Crystal, Symmetry, System, Functional, Remark, Result
cassiterite (tin dioxide), -, "defect pair of interstitial H and Ga substituting for Sn (H_i–Ga_Sn), charge 0, atom: Ga with 6 O at 1.89 to 2.24 Å, part of the defect", r2SCAN ΔSCF, "such values missed their lab check, which had only other elements", Ga 2p core-level binding energy shift relative to substitutional Ga on the Sn site in charge state -1 0.55 eV; Ga 2p initial-state CLS vs. Ga_Sn (q = -1) 0.56 eV; final-state screening term in ΔEB(Ga 2p) relative to Ga_Sn(q = -1) -0.01 eV
IGZO, P2/m, "Rh substituting for Ga (Rh_Ga), Ga and Zn ordered in rows, charge +2, atom: Ga with 5 O at 1.86 to 2.42 Å, 3.2 Å from the defect", HSE06 ΔSCF on r2SCAN geometries, "such values missed their lab check, which had only other elements", Ga 2p core-level binding energy shift from the defect-free crystal 0.95 eV
bilayer of a-Al2O3 on top of a-InGaZnO4, -, Ga atom (bonded to 4 O at 1.83 to 1.89 Å; 2.6 Å from the defect's centre; 0.8 Å into the amorphous InGaZnO4 from the interface) at an O vacancy with added 2 H (charge +4; 1.8 Å into the amorphous InGaZnO4 from the interface) in a stack, PBEsol ΔSCF on HSE06 geometries, atoms' shifts narrowly missed their lab check; one small model of the interface; includes a wider rearrangement of the stack; atoms move off their sites; the passivant doesn't stay bonded at the defect; the defect has rebonded away from its first site, Ga 2p core-level shift relative to the same atom in the defect-free structure 1.11 eV; initial-state term of ΔEB(Ga 2p) relative to the same atom in the defect-free model 1.11 eV; core-hole screening contribution to the Ga 2p shift with respect to the same atom in the absence of the defect 0.00 eV
a-InGaZnO (In:Ga:Zn = 4:1:1), -, "Ga atom (with a share of the trapped electrons; neighbours O at 1.83, 1.87 and 1.93 Å; nearest metal Zn at 2.74 Å; 1.57 Å from the defect) at an O vacancy (charge 0; the missing O was bonded to 1 In, 1 Ga and 2 Zn; nearest metals Ga at 1.6 Å, In at 1.7 Å, Zn at 2.4 Å, Zn at 2.5 Å and Zn at 3.5 Å)", r2SCAN ΔSCF, not checked against measurements; a learned potential made the glass, Ga 2p core-level binding energy shift relative to the Ga average in the defect-free film -0.34 eV
a-InGaZnO (In:Ga:Zn = 1:2:1), -, "Ga atom (neighbours O at 1.82, 1.86, 1.89, 2.02 and 2.14 Å; nearest metal Zn at 3.01 Å), quenched, defect-free, sample ID 3", LAK ΔSCF on r2SCAN geometries, not checked against measurements; a learned potential made the glass, Ga 2p core-level binding energy shift relative to the Ga average in the defect-free film 0.35 eV
amorphous In-Ga oxide (In:Ga = 1:1), -, "Ga atom (with a share of the trapped electrons; neighbours O at 1.84 and 1.86 Å; nearest metal In at 2.76 Å; 2.09 Å from the defect) at an O vacancy holding one H (charge -1; as H on metal; the missing O was bonded to 1 In and 2 Ga; nearest metals Ga at 1.9 Å, Ga at 2.1 Å, In at 2.2 Å, In at 3.5 Å and Ga at 3.7 Å)", r2SCAN ΔSCF, "not checked against measurements; a learned potential made the glass; metals trap two of the electrons, and in HSE06 such forms are almost never as stable as charge +1; without the cell's charged background, about 0.2 eV higher per unit of positive charge", Ga 2p core-level binding energy shift relative to the Ga average in the defect-free film -0.41 eV
zincblende gallium arsenide, -, "Li substituting for Ga (Li_Ga), charge -2, atom: Ga with 4 As at 2.40 to 2.48 Å, 4.0 Å from the defect", r2SCAN ΔSCF, "such values missed their lab check, which had only other elements; one k-point can split like atoms by about 0.3 eV", Ga 2p core-level binding energy shift from the defect-free crystal -0.55 eV; initial-state Ga 2p binding-energy shift with respect to the pristine crystal -0.55 eV; screening contribution to the Ga 2p binding-energy shift with respect to the pristine crystal 0.00 eV
a-InGaZnO (In:Ga:Zn = 5:1:3), -, "Ga atom (neighbours O at 1.89, 1.91, 1.98 and 2.11 Å; H at 1.61 Å; nearest metal In at 2.99 Å; 1.61 Å from the defect) at an O vacancy holding one H (charge -1; as H on metal; the missing O was bonded to 1 Ga and 2 Zn; nearest metals In at 1.6 Å, In at 1.8 Å, Zn at 1.9 Å, Zn at 3.5 Å and In at 3.6 Å)", r2SCAN ΔSCF, "not checked against measurements; a learned potential made the glass; it may ionize in a larger cell; metals trap two of the electrons, and in HSE06 such forms are almost never as stable as charge +1; without the cell's charged background, about 0.2 eV higher per unit of positive charge", Ga 2p core-level binding energy shift relative to the Ga average in the defect-free film 0.33 eV
amorphous Ga2O3, -, "Ga atom (neighbours O at 1.79, 1.85, 1.94 and 2.07 Å; nearest metal Ga at 3.01 Å; 2.43 Å from the defect) at an O vacancy (charge +2; the missing O was bonded to 3 Ga; nearest metals Ga at 2.4 Å, Ga at 2.5 Å, Ga at 2.6 Å, Ga at 3.5 Å and Ga at 3.5 Å)", HSE06 ΔSCF on r2SCAN geometries, "not checked against measurements; a learned potential made the glass; includes a lasting rearrangement of the glass; without the cell's charged background, about 0.2 eV higher per unit of positive charge", Ga 2p core-level binding energy shift relative to the Ga average in the defect-free film 1.25 eV
a-InGaZnO (In:Ga:Zn = 3:1:2), -, "Ga atom (neighbours O at 1.82, 1.83 and 1.86 Å; H at 1.73 Å; nearest metal Zn at 2.99 Å; 1.73 Å from the defect) at an O vacancy holding one H (charge -1; as H on metal; the missing O was bonded to 1 In, 1 Ga and 2 Zn; nearest metals Zn at 1.9 Å, Ga at 1.9 Å, Zn at 2.4 Å, In at 3.2 Å and Ga at 3.4 Å)", HSE06 ΔSCF on r2SCAN geometries, "not checked against measurements; a learned potential made the glass; it may ionize in a larger cell; metals trap two of the electrons, and in HSE06 such forms are almost never as stable as charge +1; without the cell's charged background, about 0.2 eV higher per unit of positive charge", Ga 2p core-level binding energy shift relative to the Ga average in the defect-free film 0.58 eV
coherently strained Al0.25Ga0.75N on GaN(0001), -, Ga atom (bonded to 4 N at 1.92 to 1.95 Å; 3.8 Å from the defect's centre; 4.2 Å into the GaN from the interface at the N face (000-1) of GaN) at interstitial H (charge -1; 5.5 Å into the GaN from the interface at the Ga face (0001) of GaN) in a stack, PBEsol ΔSCF on HSE06 geometries, atoms' shifts narrowly missed their lab check; one small model of the interface; the alloy is an ordered stand-in, "Ga 2p XPS peak shift towards higher binding energy from the mean peak position inside defect-free GaN -0.44 eV; initial-state contribution to the Ga 2p core-level shift relative to the mean line position inside defect-free GaN -0.43 eV; ΔEB(Ga 2p), final-state component, referred to the average line inside the GaN in the defect-free structure -0.01 eV"
amorphous SiO2 layer on beta-Ga2O3(001), -, Ga atom (bonded to 4 O at 1.81 to 1.85 Å; 4.5 Å into the β-Ga2O3 from the interface) in a stack, HSE06 ΔSCF, atoms' shifts narrowly missed their lab check; one small model of the interface, Ga 2p XPS chemical shift from the mean line in the interior of the β-Ga2O3 layer -0.28 eV